Calculated properties

crystal; symmetry; case; method; remark; result
rhombohedral TaS₂; R-3m; 2D sheet, number of layers: 3; LDA+SOC; -; D(E) averaged from about 0.2 eV below to about 0.2 eV above E_F 0.511 states/eV per atom
hcp Mg; P63/mmc; (0001) surface, 15.4 Å film; DFT-PBE; doubtful: the k-mesh, or the interpolation on it, may be too coarse; D(E) averaged from about 0.2 eV below to about 0.2 eV above E_F 0.460 states/eV per atom
tetragonal Al₂RhIr; P4/mmm; (110) facet, thickness t = 8.4 Å; DFT-PBEsol; -; D(E) averaged from about 0.2 eV below to about 0.2 eV above E_F 0.432 states/eV per atom
moncheite (PtTe₂); -; (10-10) facet, thickness t = 14.0 Å; r2SCAN+SOC; -; D(E) averaged from about 0.2 eV below to about 0.2 eV above E_F 0.359 states/eV per atom
NiIrSi₂; -; (010)-cut slab, ca. 12 Å thick, in the ordered crystal's own setting, outermost Ir sites occupied by Pt; DFT-PBE; -; D(E) averaged from about 0.2 eV below to about 0.2 eV above E_F 0.425 states/eV per atom
hexagonal AlBaSi; P-6m2; (11-20) facet, thickness t = 10.7 Å; DFT (LDA); -; D(E) averaged from about 0.2 eV below to about 0.2 eV above E_F 0.642 states/eV per atom
Hg; Im-3m; -; DFT-PBE; -; "D(E) averaged from about 0.2 eV below to about 0.2 eV above E_F 0.191 states/eV per atom; average Fermi velocity 9.144 10⁵ m/s"
tetragonal rutile VO₂; -; -; DFT-PBEsol; -; "D(E) averaged from about 0.2 eV below to about 0.2 eV above E_F 0.502 states/eV per atom; spin polarization around the Fermi energy 83.37 %; largest single-site spin moment (m_max) 0.802 μB"